DFT results

Calculations on ScAu2Sn (P4/mmm, No. 123) with r²SCAN yield a phonon-limited basal-plane resistivity at 300 K of 30.24 μΩ·cm, a phonon contribution to the c-axis resistivity at 300 K of 13.11 μΩ·cm, an electron-phonon coupling constant λ of 0.672 and a mean free path of electrons at 300 K of 4.754 nm.